Simulation summary

Within transition-state theory with Eckart tunneling on r2SCAN-D4//ωB97X-D3(BJ), the gas-phase reaction MoOF4 + HOSiH2OSiH2OH → MoO(OSiH2OSiH2OH)F3 + HF (path: proton relay through the neighboring OH; second reactant: a molecular model of a pair of neighbouring silanols; surface modeled: silica) (remark: not checked against measurements; the direct proton transfer may be lower; overstated, as the saddle lies below the reactants) is found to have a common logarithm of the high-pressure limiting rate coefficient in cm³ molecule⁻¹ s⁻¹ at 100 °C of -14.8, a common logarithm of the high-pressure limiting rate coefficient in cm³ molecule⁻¹ s⁻¹ at 200 °C of -15.2, a common logarithm of the high-pressure limiting rate coefficient in cm³ molecule⁻¹ s⁻¹ at 300 °C of -15.4 and a common logarithm of the high-pressure limiting rate coefficient in cm³ molecule⁻¹ s⁻¹ at 400 °C of -15.5.
The reaction MoCl5 → MoCl4* + Cl* at a full inhibitor layer of 3-hexyne (bound by hexyne + H* → C6H11*; 2.7 per nm²), less one molecule per cell, on amorphous TiO2 with 4.1 OH per nm² (1.46 nm² cell, gas at 10 Pa) was studied in transition-state theory on r2SCAN+rVV10 (remark: not checked against measurements; an unconfirmed saddle; one patch of a glass that a learned potential made; with estimated vibrations), where its lg(A/s⁻¹) for the forward reaction of the adsorbed reactant, T = 400 °C equals 11.7 and its log10 of the forward rate constant from the adsorbed state (s⁻¹) at 400 °C equals 7.9.
Within r2SCAN ΔSCF on r2SCAN+rVV10 geometries, a C atom (in C2H5O; bonded to 3 H and C) of reacted EtOH (split into C2H5O (on Hf) and H (on O)) on clean monoclinic HfO$_{2}$(001) surface (adsorption density 0.95 nm⁻²) (remark: not checked against measurements; the surface is metastable, as it has a lower form; other products may be lower) is found to have a core-level C 1s binding-energy shift (relative to C bonded to 3 H and C in gaseous EtOH) of -0.45 eV, an initial-state part of the C 1s shift (relative to C bonded to 3 H and C in gaseous EtOH) of 0.82 eV and a final-state (screening) part of the C 1s shift (relative to C bonded to 3 H and C in gaseous EtOH) of -1.27 eV.
Within HSE06-D3(BJ)//r2SCAN+rVV10, the reaction O-H* + Hf(MeCp)2Me2 → O-Hf(MeCp)2Me* + CH4 (Hf(MeCp)2Me2 = dimethylbis(methylcyclopentadienyl)hafnium) at a full inhibitor layer of acetic acid (bound by AcOH + OH* → C2H3O2* + H2O; 3.4 per nm²), less one molecule per cell, on amorphous SiO2 with 4.1 OH per nm² (1.45 nm² cell) (remark: not checked against measurements; one patch of a glass that a learned potential made; the slab has a lower form) is found to have an adsorbed-product state energy with respect to the isolated reactants of -2.41 eV.
hexagonal Li$_{2}$Pt in P6/mmm, #191 (after r2SCAN structural relaxation) was studied in PBEsol + Boltzmann transport with a constant mean free path (remark: the same calculation in r2SCAN missed its lab check; the lattice has imaginary phonons at 295 K in one or more functionals; a component's sign depends on the scattering that is assumed; so anisotropic that a polycrystal's value can lie far from the mean), where its initial slope dρ_H/dB of the ordinary Hall resistivity for B ∥ a at 295 K (negative if electron-like) equals -1.90 ×10⁻¹⁰ m³/C, its 295 K low-field ordinary Hall coefficient (B along c, electrons negative, holes positive) equals -4.84 ×10⁻¹⁰ m³/C and its ordinary R$_{H}$ at 295 K (low-field limit, directional average, negative if electron-like) equals -2.88 ×10⁻¹⁰ m³/C.
Vacancy-mediated migration of cobalt in cubic NiAl in Pm-3m, #221 (substitutional on the Al site, paired with an Al vacancy, chemical potentials limited by the elemental phases or spontaneous vacancy formation, competing compounds neglected) was studied in RPBE on r2SCAN geometries (remark: the same calculation in r2SCAN missed its lab check; an upper bound; diffusion in real samples may be far faster), where its diffusion activation energy at the equilibrium vacancy concentration under Ni-rich conditions equals 2.43 eV and its diffusion activation energy at the equilibrium vacancy concentration under Al-rich conditions equals 3.48 eV.
an O vacancy in amorphous In-Ga oxide (In:Ga = 3:1) (180-atom sample no. 6) was studied in HSE06 (relaxed in HSE06) (remark: a learned potential made the glass; not checked against measurements; the RPA puts such levels lower in energy), where its energy of the conduction band minimum relative to the (+2/0) transition level, between each charge state's most favourable site equals -0.33 eV.
A Zn atom (bonded to 4 O; 3.80 Å from the defect) at an O vacancy holding one H (charge +1; as H on metal; the missing O was bonded to 2 In and 1 Ga; nearest metals Ga at 1.8 Å, In at 2.3 Å, In at 2.4 Å, Ga at 3.3 Å and In at 3.4 Å) in amorphous InGaZnO4 of low density (5.24 g/cm³) was studied in r²SCAN (remark: such values missed their lab check; a learned potential made the glass), where its zinc-67 quadrupolar coupling C_Q equals 26.0 MHz and its EFG tensor asymmetry equals 0.30.
the gas-phase dissociative ionization e⁻ + Si(NHSiMe3) → Si⁺ + NHSiMe3 + 2 e⁻ was studied in ωB97M-V//ωB97X-D3(BJ) (remark: not checked against measurements), where its reaction threshold energy from thermochemistry at 0 K equals 12.52 eV.
Within r2SCAN on r2SCAN+rVV10 geometries, polar orthorhombic Pca2₁ HfO$_{2}$ with Sr on an Hf site paired with a vacant O site at the 180° domain wall on (100) (with the tetragonal pattern reversed and the polar layers in register, charge 0, defect at (0, 0, 0) and (0.25, -0.25, 0.25) of the non-polar parent's cell, 3-fold O site, one defect per 51 Å² of wall, wall moving with oxygen crossing the cation plane) (remark: not checked against measurements) is found to have a clean-wall barrier for an equal wall area of 0.090 eV.
The reaction AlMe3 → AlMe2* + Me* (AlMe3 = trimethylaluminium) on amorphous Al2O3 with 7.2 OH per nm² (1.11 nm² cell, gas at 10 Pa) was studied in transition-state theory on HSE06-D3(BJ)//r2SCAN+rVV10 (remark: r2SCAN+rVV10 missed its lab check on sticking probabilities; includes a surface proton's move; one patch of a glass that a learned potential made; other bonds change too; the product can fall back, so it assumes a further step that takes 1 s; the slab has a lower form; with estimated vibrations), where its log10 of the net rate per site in s⁻¹ at 150 °C, ignoring competing reactions equals -0.3, its log10 of the net rate per site in s⁻¹ at 250 °C, ignoring competing reactions equals -0.5, its log10 of the net rate per site in s⁻¹ at 350 °C, ignoring competing reactions equals -0.8 and its log10 of the net rate per site in s⁻¹ at 450 °C, ignoring competing reactions equals -2.5.
the conversion of SiF* to F* + Si* on an IrSi(011) slab with Si termination (bulk axes b < a < c) was studied in rev-vdW-DF2 (remark: not checked against measurements), where its ΔE of reaction with adsorbates at infinite separation equals -0.19 eV.
Within rev-vdW-DF2, CH$_{3}$NH$_{2}$(a) → CH$_{2}$NH$_{2}$(a) + H(a) on NiSi(111)-Ni/Si (remark: this method missed its lab check; a much lower path may exist) is found to have a reaction barrier measured from the adsorbed reactant of 1.74 eV and a TS energy vs. gas-phase reactant of 0.27 eV.
The reaction LaI* + 2 F* → La vacancy + LaF2I(g) at a top La atom (originally bonded to 9 F) on LaF$_{3}$ surface with (0001) orientation (A = 1.33 nm² per surface cell) was studied in RPBE//r2SCAN+rVV10 (remark: not checked against measurements), where its desorption energy of the volatile etch product equals 2.92 eV.
Within HSE06+rVV10 on r2SCAN+rVV10 geometries, single Ta adatom on a free-standing pristine 1H-MoS$_{2}$ monolayer (remark: the same calculation in r2SCAN+rVV10 missed its lab check) is found to have a saddle-point energy for permeation relative to the free atom of -1.47 eV.
Within PBE0-D3(BJ)//ωB97X-D3(BJ), gas-phase negative ion formation via e⁻ + RhOBr$_{2}$ → RhBr$_{2}$ + O⁻ (remark: not checked against measurements) is found to have a reaction threshold energy from thermochemistry at 0 K of 2.10 eV.
Within r2SCAN+rVV10, tetrakis(dimethylamido)hafnium adsorbed on a full inhibitor layer of aniline (bound by aniline → C6H6N* + ½ H2; 2.0 per nm²), less one molecule per cell, on clean tungsten (110) surface (slab cell with a surface area of 1.48 nm²) is found to have a nearest-neighbor distance from the molecule's N to surface W of 2.17 Å, a nearest-neighbor distance from the molecule's Hf to surface W of 3.00 Å, a z(Hf, precursor) − z(top heavy atom, undisturbed layer) of 0.3 Å and a Bader charge of the adsorbate of -0.26 e.
Within ωB97M-V/C-PCM//B3LYP-D4, the aqueous oxidation of the Ga-As bond of GaCl2(H2O)-AsH2 (a cluster model of GaAs) by Br2 (3 further explicit waters, etchant at 1 mol/L, multistep oxidation) (remark: this method missed its lab check; the change with temperature is unreliable; the metal has fewer neighbors than in many solids, so may react far more easily than its film; the metal may hold too few waters; ωB97M-V's barriers on metals are below measured ones) is found to have a log10(k$_{Eyring}$/s⁻¹) per bond at 80 °C with 1 mol/L etchant of -1.8.
Within r2SCAN on HSE06 geometries, a defect pair of germanium-site phosphorus and a silicon vacancy in zinc-blende SiGe in F-43m, #216 (an ordered alloy, charge -1, spin 1, about C3v symmetry, nucleus: Si with 4 Ge at 2.40 to 2.43 Å, 2.43 Å from the atom with the most spin, mean of 6 alike) (remark: the ground state is unsure) is found to have a net unpaired spin inside the atomic Voronoi polyhedron of 0.060 electrons.
The etch step HCl(g) → Cl (on 3 Ta) + H (on 3 Ta) (HCl breaking its H-Cl bond) on bare θ-TaN(0001), ending in Ta (A = 0.89 nm² per surface cell) was studied in RPBE//r2SCAN+rVV10 (remark: not checked against measurements; its electronic state is in doubt; the surface is metastable, as it has a lower form), where its energy of reaction, separated reactants to product equals -3.17 eV.
Within ωB97M-V//ωB97X-D3(BJ), the gas-phase dissociation MoO2(NEtMe) → MoO(NEtMe) + O (remark: not checked against measurements) is found to have a bond dissociation energy (BDE) at 0 K of 6.48 eV.
The reaction InCl3(CO)* + CO(g) → InCl3(CO)2* at a top In atom (originally bonded to 5 O) on clean bixbyite In$_{2}$O$_{3}$(111) (A = 1.78 nm² per surface cell) was studied in rev-vdW-DF2//r2SCAN+rVV10 (remark: not checked against measurements; a state may be metastable), where its ligand-uptake reaction energy equals -0.20 eV.
The reaction Hf(CH3)3* + F* + CH4(g) → Hf(CH3)4* + HF(g) at a top Hf atom (originally bonded to 6 F) on glassy HfOF$_{2}$ (A = 1.39 nm² per surface cell) was studied in ωB97M-V//r2SCAN+rVV10 (remark: not checked against measurements; one site of one small amorphous model), where its ligand-uptake reaction energy equals 2.51 eV.
Within HSE06+D3(BJ)//r2SCAN+rVV10, one tungsten atom adsorbed on a 1T-phase HfS$_{2}$ monolayer (remark: the same calculation in r2SCAN+rVV10 missed its lab check on metal adatoms) is found to have an atomic adsorption energy with respect to the isolated atom (negative means binding) of -4.482 eV.
Sn2/Ti(0001) (lowest in energy among the flat-lying isomers) was studied in PBEsol (remark: the program warned about an electronic state; the slab's magnetism may be an artefact), where its minimum Sn–Sn distance within the cluster equals 2.93 Å, its nearest-neighbor distance to a surface Ti atom equals 2.73 Å, its net spin magnetization of the cluster by Hirshfeld partitioning equals 0.0 Bohr magnetons and its cluster–support adhesion energy, E$_{adh}$ (gas-phase cluster fixed in the adsorbed geometry as reference, positive for binding) equals 6.53 eV.
Si nitride Si-N bond cleavage by HF + H$_{3}$O⁺ (Si(NH$_{2}$)(OH)$_{2}$-NH$_{2}$ cluster, water as solvent) (1 M pre-complexed etchant, +3 explicit H2O, associative route) was studied in ωB97M-V/SMD//B3LYP-D4 (remark: this method missed its lab check; ωB97M-V's Si-N barriers are far below those from measured etch rates), where its overall free-energy barrier ΔG‡ (25 °C, largest climb from the reactants or any earlier minimum) equals 48.2 kJ/mol and its decadic logarithm of the Eyring–Polanyi rate per bond in s⁻¹ at 25 °C with the pre-formed etchant complex at 1 mol dm⁻³ equals 4.3.
the C54 TiSi$_{2}$ 103° (1 3 -3)/(2 0 -3) asymmetric GB (with c the longest axis and a the shortest) was studied in r²SCAN, where its distance from the center of the largest interstitial hole to the nearest nucleus equals 2.11 Å.
Within DD-RSH-CAM, zinc in an interstitial position in GaSb (remark: an unsure finite-size correction; a lower state may be missing; spin-orbit coupling matters here, and is left out; this method missed its lab check) is found to have a charge-state transition level (+/0) referenced to the VBM of 0.48 eV and a charge-state transition level (+/0) under the CBM of 0.53 eV.
the second transition state in the aqueous cleavage of the In-O bond of In(OH)2(H2O)-OIn(OH)2(H2O) (a cluster model of In2O3) by H2O2 (keeping its O-O bond) (3 further explicit waters, etchant at 1 mol/L, a path on which the metal first binds the new group; at this point: 2 H transfers) was studied in B3LYP-D4/C-PCM, where its In–O(leaving group) distance equals 2.174 Å and its imaginary frequency magnitude equals 1194 cm^-1.
Within PBEsol, the band of the bend of NH bonded to two Si (the higher in wavenumber of 2 such; one mode per cell) at the reacting site before the step N-H* + SiMe2(NMe2)2 → N-SiMe(NMe2)2* + CH4 on β-Si$_{3}$N$_{4}$(0001) with 6.0 NH$_{2}$/nm² and 6.0 NH/nm² (A$_{cell}$ = 1.5 nm²) (remark: not checked against measurements; rough, from few k-points) is found to have a sum of the two in-plane components of the infrared intensity per cell of 190 km/mol.
Within LC-ωPBE-D3(BJ)/SMD//B3LYP-D4, the aqueous oxidation of the Si-H bond of Si(SiH3)3-H (a cluster model of silicon) by H2O2 with NH3 (multi-step oxidation pathway, 3 extra explicit waters, 1 mol L⁻¹ pre-associated etchant) (remark: this method missed its lab check) is found to have an overall free-energy barrier ΔG‡ (25 °C, largest climb from the reactants or any earlier minimum) of 151.4 kJ/mol and a decadic logarithm of the Eyring–Polanyi rate per bond in s⁻¹ at 25 °C with the pre-formed etchant complex at 1 mol dm⁻³ of -13.7.
the gas-phase reaction AlI3 → AlI2 + I was studied in ωB97M-V//PBE0-D3(BJ) (remark: not checked against measurements), where its 298 K enthalpy of reaction equals 314.8 kJ/mol.